First-principles data

GaAs (gallium(III) arsenide) in F-43m, substitutional Ge on the As site at the Ga-core 90° Shockley partial, Burgers vector 1/6⟨112⟩, line along ⟨110⟩, glide plane (111), core structure: glide set, with the double-period reconstruction, one defect per 16.0 Å of line by r²SCAN → d_min(Ge–X) in bulk, X = any neighboring atom, charge state -1 2.40 Å, Löwdin charge of Ge in the bulk, charge state -1 -0.16 e